Computed values

| Crystal | Case | Method | Remark | Result |
|---|---|---|---|---|
| clean W(110) | reaction HfCl4 → HfCl3* + Cl* at a full inhibitor layer of ethanol (bound by EtOH → C2H5O* + ½ H2; 6.7 per nm²), 10 Pa gas pressure, 1.48 nm² cell | transition-state theory on r2SCAN+rVV10 | not checked against measurements; an inhibitor lifts off the surface, over an unknown barrier; from a constrained structure, not a true saddle; includes a rearrangement of the surface; the inhibitors move aside, over an unknown barrier; the top may be a constrained point on the way into the layer; with estimated vibrations | log10(A / s⁻¹) for the reaction from the adsorbed state at 250 °C 11.6 |
| clean Ru(0001) | reaction [C11H26NSi]* + HfCp(NMe2)3 → NMe2* + [C11H26NSi]Hf(C5H5)(NMe2)2* (HfCp(NMe2)3 = (cyclopentadienyl)tris(dimethylamido)hafnium) at a full inhibitor layer of (dimethylamino)dimethyl(octyl)silane (bound by SiMe2(nOct)(NMe2) → SiC12H28N* + ½ H2; 1.9 per nm²), less one molecule per cell,, 10 Pa gas pressure, 1.57 nm² cell | transition-state theory on r2SCAN+rVV10 | not checked against measurements; from a constrained structure, not a true saddle; the reference layer relaxed to a lower form; with estimated vibrations | log10(A / s⁻¹) for the reaction from the adsorbed state at 250 °C 8.4; lg(k/s⁻¹) for the reaction starting from the adsorbed state, 250 °C -22.5 |
| clean TiN(100) | reaction LaCp3 → La(C5H5)2* + C5H5* (LaCp3 = tris(cyclopentadienyl)lanthanum) at a full inhibitor layer of aniline (bound by aniline → C6H6N* + ½ H2; 4.5 per nm²), less one molecule per cell,, 10 Pa gas pressure, 1.78 nm² cell | transition-state theory on r2SCAN+rVV10 | not checked against measurements; from a constrained structure, not a true saddle; its electronic state is in doubt; the inhibitors move aside, over an unknown barrier; with estimated vibrations | log10(A / s⁻¹) for the reaction from the adsorbed state at 250 °C 12.7; lg(k/s⁻¹) for the reaction starting from the adsorbed state, 250 °C -36.1 |
| clean Cu(111) | reaction Hf(NMe2)4 → Hf(NMe2)3* + NMe2* (Hf(NMe2)4 = tetrakis(dimethylamido)hafnium) at a full inhibitor layer of octylphosphonic acid (bound by OctPO3H2 → PC8H18O3* + ½ H2; 5.4 per nm²), less one molecule per cell,, 10 Pa gas pressure, 1.48 nm² cell | transition-state theory on r2SCAN+rVV10 | not checked against measurements; a surface atom is drawn up, over an unknown barrier; from a constrained structure, not a true saddle; its electronic state is in doubt; the inhibitors move aside, over an unknown barrier; the reference layer relaxed to a lower form; with estimated vibrations | log10(A / s⁻¹) for the reaction from the adsorbed state at 250 °C 9.9; lg(k/s⁻¹) for the reaction starting from the adsorbed state, 250 °C -40.1 |
| amino-functionalized HfO$_2$(001) (monoclinic phase, μ-NH$_2$ coverage 3.8/nm², μ-OH coverage 3.8/nm²) | reaction MoO2Cl2 → MoO2Cl* + Cl*, 10 Pa gas pressure, 1.06 nm² cell | transition-state theory on r2SCAN+rVV10 | this method missed its lab check on sticking probabilities; a lower path may exist; the slab has a lower form | log10(A / s⁻¹) for the reaction from the adsorbed state at 250 °C 13.1; lg(k/s⁻¹) for the reaction starting from the adsorbed state, 250 °C 5.7 |